Simulation summary

RbAu (space group P63/mmc) by r2SCAN -> calculated band gap 0.00 eV
trigonal BiSbS (space group P-3m1) by r²SCAN+rVV10 -> calculated band gap 0.00 eV
Ag5S3 (space group P1) by r²SCAN+rVV10 -> calculated band gap 0.84 eV
orthorhombic CsCuPoTe3 (space group P212121) by r²SCAN+rVV10 -> calculated band gap 0.73 eV
orthorhombic CaF2 (space group Pnma) by an optimally tuned hybrid -> calculated band gap 13.01 eV [experiment: CaF2 (Fm-3m): band gap 12.0 eV (298 K)]
orthorhombic CaMnHf2Se6 (space group P212121) by r2SCAN -> calculated band gap 0.96 eV
Mg2Fe2Tc2O9 (space group P-3c1) by HSE06 -> calculated band gap 2.68 eV
monoclinic AgSbTe3 (space group C2/m) by HSE06+D3 -> calculated band gap 0.00 eV
orthorhombic Cs2HgPb (space group Cmcm) by HSE06 -> calculated band gap 0.35 eV
triclinic ScTaO3S (space group P-1) by r²SCAN+rVV10 -> calculated band gap 1.96 eV
monoclinic Al3C2N (space group Cm) by r2SCAN -> calculated band gap 0.84 eV
trigonal Bi3TeI3F4 (space group P3m1) by HSE06 -> calculated band gap 2.70 eV
monoclinic CaRuInGe2 (space group P21/m) by r2SCAN -> calculated band gap 0.00 eV
orthorhombic BaSrCu2S3 (space group P212121) by HSE06 -> calculated band gap 2.45 eV
monoclinic Cs2Ag2ZnAs2 (space group C2/m) by HSE06 -> calculated band gap 2.45 eV
NaMoRe2O6 (space group P-1) by r2SCAN -> calculated band gap 0.62 eV